Simulation summary

compound	space group	system	method	remark	result
rhombohedral lanthanum aluminium oxide	-	Sr<sub>La</sub>-Sr<sub>La</sub> associate	HSE06	shallow levels aren't counted	lower limit of the stable charge-state range -2 e
bismuth(III) selenite (Bi<sub>2</sub>(SeO<sub>3</sub>)<sub>3</sub>)	No. 14	free carriers (electrons)	HSE06	-	thermopower at room temperature for a doping level of 1e+21 cm⁻³ -59 μV/K
ScMnAl5	P4/mmm	-	r²SCAN with spin–orbit coupling	-	orbital moment of Sc for c-axis magnetisation -0.005 μB; orbital moment of Mn for c-axis magnetisation 0.023 μB; orbital magnetic moment of manganese with spins along the a axis 0.018 μB
BaVN<sub>2</sub>	No. 64	-	r²SCAN	-	m*<sub>pol</sub> (electron) 2.8 m0
AgMgGaF<sub>6</sub>	No. 163	H<sub>i</sub> defect, growth conditions giving the lowest defect formation energy	r²SCAN with HSE06 band edges	-	charge-state +1 formation energy (E<sub>F</sub> at the VB maximum) -0.68 eV
Mg<sub>2</sub>MnTcN<sub>4</sub>	No. 3	-	r²SCAN	-	hole effective mass m<sub>h</sub>* at 2° from [100] 0.41 m0; b-axis hole effective mass 1.2 m0; m<sub>h</sub>* (2° from c*) 1.8 m0
Ca<sub>3</sub>Ni<sub>8</sub>Pd	No. 166	-	r²SCAN with spin–orbit coupling	-	MAE/V 0.21 MJ/m³; magnetic anisotropy energy (MAE) 0.029 meV per magnetic atom; magnetic anisotropy field H<sub>K</sub> 2.5 T; hardness parameter κ 2.47; theoretical maximum energy product 8 kJ/m³
tavorite lithium iron sulfate fluoride	-	T/K = 300	r²SCAN+U	-	lattice thermal conductivity along the a axis 2.5 W/m-K; κ<sub>ph</sub> ∥ b 2.6 W/m-K; lattice thermal conductivity κ<sub>l</sub> in the c direction 2.4 W/m-K
Ag<sub>2</sub>CuPSe<sub>4</sub>	No. 82	-	GW (G0W0 from r²SCAN)	-	theoretical band gap 1.26 eV
CoIr6Pt	C2/m	-	r²SCAN with spin–orbit coupling	-	MAE/V 1.39 MJ/m³; magnetic anisotropy energy (MAE) 0.97 meV per magnetic atom; magnetic anisotropy field H<sub>K</sub> 13 T; hardness parameter κ 5.06
CuScSb<sub>2</sub>S<sub>5</sub>	No. 36	Gd<sub>Sb</sub> defect, 4a site (0, 0.35, 0.78), most favorable growth conditions for the defect	r²SCAN+rVV10 with HSE06 band edges	-	charge-state 0 formation energy (E<sub>F</sub> at the VB maximum) 0.26 eV; charge-state -1 formation energy (E<sub>F</sub> at the VB maximum) 2.10 eV; charge-state -2 formation energy (E<sub>F</sub> at the VB maximum) 3.48 eV
Ag<sub>2</sub>AuSbTe<sub>4</sub>	No. 10	197Au Mössbauer resonance	r²SCAN+rVV10	-	quadrupole splitting ΔE<sub>Q</sub> of Au -2.56 mm/s; principal EFG component V<sub>zz</sub> at the Au site -24.1 ×10²¹ V/m²; η of the EFG at Au 0.05